DFT results

CuNi(001) surface in I4_1/amd, 5.2 Å thick film
functional: r2SCAN
magnetization M: 0.36 μB per atom

Al5NiRh6(010) surface in Cmmm, 6.3 Å thick film
functional: HISS
magnetization M: 0.17 μB per atom

Fe2CaSiP, (100) slab, ca. 8 Å thick, outermost calcium exchanged for barium
functional: r2SCAN
remark: doubtful: the cell isn't fully relaxed
magnetization M: 0.88 μB per atom

CeC2, (110) film, about 10 Å thick, with Sr for the outermost Ce
functional: vdW-DF2
magnetization M: 0.09 μB per atom